DFT results

| Crystal | Case | Theory | Remark | Result |
|---|---|---|---|---|
| reaction Rh(C2H4)2(Cp)* → Rh(cyclo[CCHCHCHCH])(C2H4)2* + H* on Rh(111) precovered with 1.3 (Cp) per nm² | simulation cell of 1.57 nm² in the surface plane | optB88-vdW//rev-vdW-DF2 | the same calculation in rev-vdW-DF2 missed its lab check on clean surfaces' barriers | transition-state energy relative to the adsorbed reactant 0.48 eV; change in transition-state energy from the clean surface, with both energies relative to the gas 0.17 eV |
| F atom transfer from adsorbed SiHF2 to the Si-terminated NiSi2(111) surface, leaving SiHF* | - | r2SCAN+rVV10//rev-vdW-DF2 | the same calculation in rev-vdW-DF2 missed its lab check | transition-state energy relative to the adsorbed reactant 0.98 eV |
| reaction RuO(Cp)* → RuO* + (Cp)* on Ru(0001) | - | rev-vdW-DF2 | this method missed its lab check; only an estimate, as no saddle converged | transition-state energy relative to the adsorbed reactant 0.75 eV |
| BF2* → BF* + F* on Mo(111) | - | rev-vdW-DF2 | this method missed its lab check | transition-state energy relative to the adsorbed reactant 0.43 eV |
| decomposition of chemisorbed or physisorbed AlFI2 to surface-bound AlI2 and F on Al/Ir-terminated IrAl(110) | - | RPBE//rev-vdW-DF2 | further bonds break past the saddle | transition-state energy relative to the adsorbed reactant 1.31 eV; transition-state energy referenced to the vapour-phase reactant -0.70 eV |
| the reaction SiH2Br2* → SiH2Br* + Br* on Si-terminated TaSi2(10-12) | - | RPBE//rev-vdW-DF2 | it probably has a faster way to split | transition-state energy relative to the adsorbed reactant 0.17 eV; transition-state energy referenced to the vapour-phase reactant 0.15 eV |
| reaction chain-C6* → 2 CCC* on Si-terminated tetragonal WSi2(112) | chain-C6: a chain of bare carbon atoms | optB88-vdW//rev-vdW-DF2 | the same calculation in rev-vdW-DF2 missed its lab check | transition-state energy relative to the adsorbed reactant 2.49 eV |
| HCl* → Cl* + H* on Co/Si-terminated CoSi(100) | - | r2SCAN+rVV10//rev-vdW-DF2 | the same calculation in rev-vdW-DF2 missed its lab check; the slab's lower magnetic state isn't used | transition-state energy relative to the adsorbed reactant 0.09 eV; transition-state energy referenced to the vapour-phase reactant -0.48 eV |
| scission of SiCl2F* into SiCl2* and F* on the (011) face of IrSi terminated by Si (axes b < a < c) | - | r2SCAN+rVV10//rev-vdW-DF2 | the same calculation in rev-vdW-DF2 missed its lab check | transition-state energy relative to the adsorbed reactant 0.33 eV |
| splitting of CH3NH2* into co-products CH3* and NH2* on the (111) face of iridium | - | optB88-vdW//rev-vdW-DF2 | the same calculation in rev-vdW-DF2 missed its lab check; a stray imaginary mode, so a lower structure may lie near | transition-state energy relative to the adsorbed reactant 2.53 eV; transition-state energy referenced to the vapour-phase reactant 1.01 eV |
| surface reaction CH3NCC(CH2)O(a) → CH3NC(a) + CH2CO(a) over Ni-terminated Ni2Si(100) (δ phase, axes b < a < c) | - | r2SCAN+rVV10//rev-vdW-DF2 | the same calculation in rev-vdW-DF2 missed its lab check | transition-state energy relative to the adsorbed reactant 1.15 eV |
| Ti(C2H4)F3* → TiF3* + C2H4* on the Al-terminated γ-TiAl (110) surface | - | r2SCAN+rVV10//rev-vdW-DF2 | the same calculation in rev-vdW-DF2 missed its lab check; the slab's lower magnetic state isn't used | transition-state energy relative to the adsorbed reactant 0.94 eV |